At the r2SCAN molecular dynamics level, the recoil ejection of Al from the surface of rearranged amorphous Al2O3 with OH (Al atom 3.04 Å below the topmost atom, with 4 Al-O bonds to the surface, 20.33 eV recoil along the outward surface normal, 1.11 nm² cell, 0 K, single trajectory) (remark: a learned potential made the glass) shows a displacement of Al along the outward surface normal after 4.53 fs of 0.54 Å, a displacement of Al along the outward surface normal after 9.34 fs of 1.07 Å, a displacement of Al along the outward surface normal after 13.73 fs of 1.52 Å, a displacement of Al along the outward surface normal after 19.75 fs of 2.05 Å, a displacement of Al along the outward surface normal after 26.98 fs of 2.58 Å and a displacement of Al along the outward surface normal after 33.96 fs of 3.03 Å.